DFT results

With G0W0+BSE, we obtain for Ba2ZrGeO6 (space group P4/mmm) (on the lattice of Ba2ZrSnO6) a BSE refractive index at 589 nm of 2.316.
Calculations on Sr$_{3}$AlO$_{4}$F (space group I4/mcm) with HSE06+BSE yield a BSE refractive index at 589 nm of 1.879.
With HSE06+BSE, we obtain for Mg$_{3}$SSe$_{2}$ (space group Immm) (at p = 2.5 GPa) a BSE refractive index at 589 nm of 2.657.
Calculations on HfSnGe$_{2}$O$_{8}$ (space group P2/m) with HSE06+BSE yield a BSE refractive index at 589 nm of 2.057.
With HSE06+BSE, we obtain for zinc silicate (space group Cmc2$_{1}$) a BSE refractive index at 589 nm of 1.967. Experimentally, Zn2SiO4 (willemite) has a refractive index of 1.691 (natural mineral).
Calculations on zirconium tin oxide (ZrSnO$_{4}$) (space group Cmmm) with G0W0+BSE yield a BSE refractive index at 589 nm of 2.039.
Calculations on cubic diamond (carbon) with HSE06+BSE yield a BSE refractive index at 589 nm of 2.400. In experiments on it, the refractive index is 2.417 (diamond, visible light).
Calculations on RbTlI2 (space group R3m) with HSE06+BSE yield a BSE refractive index at 589 nm of 2.273.